First-principles data

Compound, Symmetry, Theory, Result
TlMg₂InCl₆, C2/c, r2SCAN+rVV10, shortest Mg–Cl distance 2.30 Å; shortest In–Cl distance 2.98 Å; shortest Tl–Cl distance 3.12 Å
BaB₂O₃(OH)₂, P2/c, r2SCAN meta-GGA, shortest H–O distance 0.97 Å; shortest B–O distance 1.44 Å; shortest Ba–O distance 2.73 Å
ZrTi₂AuO, P4/mmm, r2SCAN meta-GGA, shortest Ti–O distance 2.07 Å; shortest Zr–O distance 2.22 Å; shortest Zr–Au distance 2.93 Å
Cs2HgTeBr6, Fm-3m, r2SCAN+rVV10, shortest Te–Br distance 2.78 Å; shortest Hg–Br distance 2.92 Å; shortest Cs–Br distance 4.03 Å
Li₂CaRuCl₈, P1̄, r2SCAN+rVV10, shortest Ru–Cl distance 2.29 Å; shortest Li–Cl distance 2.32 Å; shortest Ca–Cl distance 2.67 Å
NaAgNpBr6, P-31c, r2SCAN+rVV10, shortest Np–Br distance 2.77 Å; shortest Ag–Br distance 2.85 Å; shortest Na–Br distance 2.91 Å
Ti₂Fe₂Ru₂GaAl, P4̄m2, r2SCAN meta-GGA, shortest Ru–Al distance 2.58 Å; shortest Ti–Ru distance 2.58 Å; shortest Fe–Ga distance 2.59 Å; shortest Ti–Fe distance 2.59 Å
Ba₂Au₃Zn₄Ge, P4̄m2, r2SCAN meta-GGA, shortest Au–Zn distance 2.65 Å; shortest Zn–Ge distance 2.66 Å; shortest Ba–Au distance 3.46 Å